Computed values

According to r2SCAN, Bi substituted at the Nb position in non-crystalline Ni60Nb40 (unweighted average over sites) (remark: not checked against measurements; a learned potential made the glass; only 2 sites gave a value; sites were chosen for an easy hop of the host's atom) has an Em (hop into adjacent Nb vacancy) of 0.37 eV.